DFT results

| compound | symmetry | case | method | remark | electron affinity [eV] | lab value |
|---|---|---|---|---|---|---|
| MoPrO<sub>4</sub>Br(001) surface | P-1, #2 | Br-terminated, with O beneath, from the bulk band edges | HSE06 | 4f levels left out | 5.0 | - |
| LuCuO2 | P63/mmc | (10-10) surface, ending in CuO2 over 2 Lu, from the bulk band edges | r2SCAN | - | 2.4 | - |
| Hg<sub>2</sub>(H<sub>4</sub>TeO<sub>6</sub>)(H<sub>6</sub>TeO<sub>6</sub>)·2H<sub>2</sub>O(010) surface | P-1, #2 | terminated by H (out of HO), with O (out of HO), H (out of HO), H, O (out of HO) and O beneath, from the bulk band edges | HSE06 | - | 1.7 | - |
| nickel thiophosphate (NiPS<sub>3</sub>) | C2/m, #12 | (11-2) face, S-terminated, with S, Ni, P and S beneath, from the bulk band edges | r²SCAN+rVV10 | - | 4.7 | - |
| Cu2ZnSnS4 | I-4 | (110) surface, ending in CuSnS2 over S, from the bulk band edges | r2SCAN | - | 4.9 | - |
| ordered InAs<sub>0.25</sub>P<sub>0.75</sub>(100) surface | P-43m, #215 | terminated by a half layer of AsP, with 2 In beneath, from the bulk band edges | r²SCAN+rVV10 | - | 4.5 | - |
| AgCd2GaS4 | I-42m | (001) surface, ending in half a plane of Cd over 2 S, from the bulk band edges | r2SCAN | - | 4.2 | - |
| copper nickel manganese oxide Cu<sub>2</sub>NiMn<sub>3</sub>O<sub>8</sub> | R-3m, #166 | (01-12) face, Cu-terminated, with Mn<sub>2</sub>O<sub>4</sub> beneath, from the bulk band edges | HSE06 | - | 4.3 | - |
| Ge8Te7Se | R3m | (11-20) surface, ending in Ge4Te3Se over Ge, from the bulk band edges | r²SCAN+rVV10 | - | 4.3 | - |
| ordered Hg<sub>0.5</sub>Zn<sub>0.5</sub>Te(100) surface | P-4m2, #115 | terminated by a half layer of ZnTe, with HgTe beneath, from the bulk band edges | HSE06 | - | 4.6 | - |
| BaAgSF | P4/nmm | (101) surface, ending in S over AgF, from the bulk band edges | HSE06 | - | 3.0 | - |
| Al<sub>4</sub>CoB<sub>2</sub>O<sub>10</sub>(001) surface | P2<sub>1</sub>/c, #14 | O-terminated, with O and Al beneath, from the bulk band edges | r²SCAN+U | - | 4.2 | - |
| SnZnCu<sub>2</sub>Se<sub>3</sub>S(1-10) surface | P1, #1 | CuSnSeS-terminated, with ZnSe beneath, from the bulk band edges | r2SCAN | - | 5.1 | - |
| CsV<sub>3</sub>O<sub>12</sub>Se<sub>2</sub>(10-10) surface | P6<sub>3</sub>, #173 | terminated by 2 O, with O beneath, from the bulk band edges | HSE06 | - | 4.2 | - |
| MoCr<sub>3</sub>La<sub>2</sub>Sr<sub>2</sub>O<sub>12</sub>(001) surface | C2/m, #12 | terminated by a half layer of Cr, with O beneath, from the bulk band edges | r²SCAN+U | - | 2.4 | - |
| bismuth indium molybdenum oxide Bi<sub>3</sub>InMo<sub>2</sub>O<sub>12</sub> | C2/c, #15 | (110) face, O-terminated, with O, Mo, a half layer of O, O, O, Bi and Bi beneath, from the bulk band edges | HSE06 | - | 4.9 | - |
| CoGeTe(001) surface | Pbca, #61 | Te-terminated, with Co beneath, from the bulk band edges | HSE06 | - | 4.3 | - |
| lanthanum silver indium fluoride LaAg<sub>2</sub>InF<sub>8</sub> | P2/m, #10 | (101) face, F-terminated, with F and 2 F beneath, from the bulk band edges | r2SCAN | - | 4.9 | - |
| ordered W<sub>0.5</sub>Mo<sub>0.5</sub>O<sub>3</sub>(100) surface | Amm2, #38 | terminated by a half layer of O, with MoO<sub>2</sub> beneath, from the bulk band edges | HSE06 | - | 5.8 | - |
| Fe2(SO4)3 | R-3 | (0001) surface, ending in Fe over 3 O, from the bulk band edges | r²SCAN+U | - | 5.7 | - |
| BiBa<sub>2</sub>SbO<sub>6</sub>(20-1) surface | C2/m, #12 | terminated by a half layer of Bi, with BaO<sub>2</sub> beneath, from the bulk band edges | r2SCAN | - | 1.2 | - |
| ZrP2O7 | Pa-3 | (100) surface, ending in O over P, from the bulk band edges | r2SCAN | - | 4.6 | - |
| chalcopyrite In<sub>0.5</sub>Ga<sub>0.5</sub>P(110) surface | I-42d, #122 | P-terminated, with InGa beneath, from the bulk band edges | HSE06 | - | 3.7 | - |
| strontium calcium tin telluride Sr<sub>2</sub>CaSnTe<sub>4</sub> | P2/m, #10 | (111) face, Sr<sub>2</sub>CaSnTe<sub>4</sub>-terminated, with Sr<sub>2</sub>CaSnTe<sub>4</sub> beneath, from the bulk band edges | r²SCAN+rVV10 | - | 2.5 | - |
| antimony(III) selenide (Sb<sub>2</sub>Se<sub>3</sub>) | Fdd2, #43 | (100) face, Sb-terminated, with Se beneath, from the bulk band edges | r²SCAN+rVV10 | - | 4.1 | Sb2Se3 (Pnma): electron affinity 4.15 eV |
| LiNbO3-type MgTiO3 | R3c | (11-20) surface, ending in O over O and O, from the bulk band edges | HSE06 | - | 3.3 | - |
| C<sub>7</sub>H<sub>7</sub>NO<sub>5</sub>U(01-2) surface | P-1, #2 | terminated by H (out of O<sub>2</sub>H<sub>3</sub>), with O<sub>2</sub>H<sub>2</sub> (out of O<sub>2</sub>H<sub>3</sub>) and C beneath, from the bulk band edges | r²SCAN+rVV10 | - | 4.4 | - |
| Si<sub>2</sub>BAs(112) surface | I-42d, #122 | Si-terminated, with Si and BAs beneath, from the bulk band edges | r2SCAN | - | 4.9 | - |
| C<sub>6</sub>H<sub>8</sub>MnO<sub>4</sub>(31-1) surface | C2/c, #15 | terminated by H (out of HCO), with O (out of H<sub>2</sub>O), H, H (out of HC), C (out of HC), 2 H (out of H<sub>2</sub>O), C, H, CO (out of HCO) and MnHC<sub>2</sub> beneath, from the bulk band edges | HSE06 | - | 1.6 | - |
| silver bismuth sulfide AgBi<sub>3</sub>S<sub>5</sub> | C2/m, #12 | (11-1) face, S-terminated, with BiS beneath, from the bulk band edges | r2SCAN | - | 4.2 | - |
| cadmium zinc tin arsenide CdZnSn<sub>2</sub>As<sub>4</sub> | I-4, #82 | (110) face, ZnSnAs<sub>2</sub>-terminated, with As beneath, from the bulk band edges | r²SCAN+rVV10 | - | 5.0 | - |
| BGO (Bi<sub>4</sub>Ge<sub>3</sub>O<sub>12</sub>) | I-43d, #220 | (100) face, terminated by a half layer of Bi, with O (out of GeO<sub>4</sub>), a half layer of O, a half layer of Ge, 2 O, a half layer of O, 2 Bi, GeO<sub>3</sub> (out of GeO<sub>4</sub>), a half layer of Bi and 2 O beneath, from the bulk band edges | r2SCAN | - | 1.7 | - |